| formula | symmetry | case | theory | calculated band gap [eV] |
|---|---|---|---|---|
| rhombohedral Zn2CdBe2S5 | R3m | - | r2SCAN+D4 | 2.7 |
| inverse perovskite SnCa3O | - | - | r2SCAN meta-GGA | 0.1 |
| orthorhombic SnAu2BaTe4 | I222 | - | WC | 0.0 |
| monoclinic La3K3S3Te2Se | Cm | - | HSE06 hybrid DFT | 2.7 |
| trigonal In6NP2As3 | P3m1 | (0001)-plane biaxial strain: -1% | DFT-LDA | 0.0 |
| tetragonal Cu2BeSiS4 | I-42m | - | DFT-LDA | 1.4 |
| TiIrP | F-43m | - | WC | 0.9 |
| hexagonal PdLaSi | P-6m2 | ε_[1-100] = -1.2%, uniaxial | HSE06 hybrid DFT | 0.0 |